| Formula | System | Method | Remark | Result |
|---|---|---|---|---|
| amorphous In-Ga-Zn-O (In:Ga:Zn = 1:3:2) | O atom (bonded to 2 Ga and 2 Zn; 2.98 Å from the defect) at an O vacancy holding one H (charge -1; as H on metal; the missing O was bonded to 1 In and 3 Ga; nearest metals Ga at 1.8 Å, Ga at 2.2 Å, In at 2.2 Å, Ga at 2.4 Å and Ga at 3.0 Å) | r2SCAN | such values missed their lab check; a learned potential made the glass; metals trap two of the electrons, and in HSE06 such forms are almost never as stable as charge +1; includes a lasting rearrangement of the glass | quadrupole coupling C_Q of ¹⁷O 3.86 MHz; field-gradient asymmetry η 0.23 |
| the reaction AlH2(dmap)* → AlH2* + dmap* on Al/Ni-terminated NiAl(110) | dmap: 1-dimethylamino-2-propoxide | RPBE//rev-vdW-DF2 | only an estimate, as no saddle converged | activation barrier from the adsorbed reactant 1.63 eV; energy of the transition state relative to the gas-phase reactant 0.72 eV |
| the product complex of the gas-phase abstraction TaBr5 + SiH3 → TaBr4 + SiH3Br | doublet | PW6B95-D3(BJ)//ωB97X-D3(BJ) | not checked against measurements; strong spin-orbit coupling is left out | enthalpy at 298 K relative to the separated reactants -131.0 kJ/mol |
| gaseous Zn(allyl)2 | name: bis(allyl)zinc | binary-encounter-Bethe (BEB) theory on Hartree-Fock orbitals with an ωB97M-V threshold | not checked against measurements | electron-impact ionization rate coefficient (Maxwellian electrons, kT = 2 eV) 7.7e-16 m³/s; electron-impact ionization rate coefficient (Maxwellian electrons, kT = 3 eV) 4.9e-15 m³/s; electron-impact ionization rate coefficient (Maxwellian electrons, kT = 5 eV) 2.7e-14 m³/s; electron-impact ionization rate coefficient (Maxwellian electrons, kT = 10 eV) 1.3e-13 m³/s |
| hafnon (hafnium(IV) silicate) | point defect Ru_Hf, at the chemical-potential limit giving the lowest formation energy, Δμ(Ru) = -1.39 eV, Δμ(Hf) = -9.45 eV (elemental references) | r2SCAN with HSE06 band edges | not checked against measurements | formation energy with Fermi level in mid gap 2.42 eV |
| an isolated pair of neutral S and V atoms | lowest electronic state found | scalar-relativistic r2SCAN | - | highest occupied orbital energy (0.5 Å apart) -4.02 eV; highest occupied orbital energy (0.6 Å apart) -5.19 eV; highest occupied orbital energy (0.7 Å apart) -5.02 eV; highest occupied orbital energy (0.8 Å apart) -4.77 eV; highest occupied orbital energy (0.9 Å apart) -4.58 eV; highest occupied orbital energy (1 Å apart) -4.12 eV |
| HCl adsorbed on the Cu(111) surface | - | rev-vdW-DF2 | - | zero-point energy change on adsorption 0 eV; net Bader charge on the adsorbate -0.08 e; work function change on adsorption (one adsorbate per 0.9 nm²) 0.42 eV; highest harmonic wavenumber of the adsorbate 2438 cm-1 |
| gaseous OsCl4⁻ | quartet, anion of: osmium tetrachloride | ωB97X-D3(BJ) | - | Hirshfeld charge on the Os atom 0.17 e; Hirshfeld charge on each Cl atom -0.29 e; Hirshfeld spin population on the Os atom 2.39; Hirshfeld spin population on each Cl atom 0.15 |
| indium monoarsenide | point defect Sb_In, charge +2, defect conc. 1E20 cm-3, w/o free-carrier scattering | r2SCAN + T-matrix and Boltzmann transport | this method missed its lab check on dopants that give free carriers; the defect's scattering is probably a little low; the host's gap nearly or wholly closes in this functional | reduction of the lattice thermal conductivity at 300 K 20 %; added thermal resistivity at 300 K 10 m K/kW |
| pristine Mo(110) | reaction MoO2Br2 → MoO2Br* + Br* at a full inhibitor layer of acetic acid (bound by AcOH → C2H3O* + O* + ½ H2; 3.9 per nm²), 10 Pa gas pressure, 1.54 nm² cell | transition-state theory on optB88-vdW//r2SCAN+rVV10 | not checked against measurements; an unconfirmed saddle; the product can fall back, so it assumes a further step that takes 1 s; with estimated vibrations | log10 of the net rate per site in s⁻¹, ignoring competing reactions (250 °C) 1.3; log10 of the net rate per site in s⁻¹, ignoring competing reactions (400 °C) 0.3; log10 of the net rate per site in s⁻¹, ignoring competing reactions (550 °C) -2.3 |
| two-atom system of uncharged Ca and Sb in free space | lowest potential curve found, separated-atom asymptote set to zero | scalar-relativistic PBE0 | not checked against measurements | interaction energy (1.2 Å apart) 80.44 eV; interaction energy (1.3 Å apart) 55.20 eV; interaction energy (1.4 Å apart) 37.54 eV; interaction energy (1.5 Å apart) 25.65 eV; interaction energy (1.6 Å apart) 17.63 eV; interaction energy (1.8 Å apart) 8.268 eV |
| gallium monoarsenide | point defect K_Ga | r2SCAN with HSE06 band edges | spin-orbit coupling matters here, and is left out | transition level above valence band (-1/-2) 0.78 eV; transition level below conduction band (-1/-2) 0.58 eV |